Computed values

r2SCAN molecular dynamics predicts that one impact of a neutral 35 eV Ar atom on a-SiO$_{2}$ with surface Si–CH$_{3}$ groups (4.1 nm⁻²) (incident along the normal, on a line that passes 0.98 Å from H 1.2 Å above the top and 1.54 Å from H 1.4 Å above the top, slab at 0 K) (remark: not checked against measurements; one trajectory, not a mean; a learned potential made the glass) has an angle of reflection θ$_{r}$ of Ar relative to the normal of 25 degrees and an angle through which the reflected Ar projectile is deflected from its original direction of 155 degrees.